bare W(110) versus amorphous SiO2 with 4.1 OH per nm², initial uptake of HfCl4 after the inhibitor bis(dimethylamino)dimethylsilane (100 Pa; a full layer wherever it stays), precursor at 10 Pa by transition-state theory on r²SCAN+rVV10 (no better than guessing on published processes) (remark: this method missed its lab check on sticking probabilities; first steps on ideal surfaces, not a film's selectivity; one patch of a glass that a learned potential made; the slab has a lower form; this approach missed its lab check on selectivity; uptake on SiO2 is rough; uptake on W(110) is rough) => log10 of the uptake rate ratio of W(110) to SiO2 at 150 °C -3.5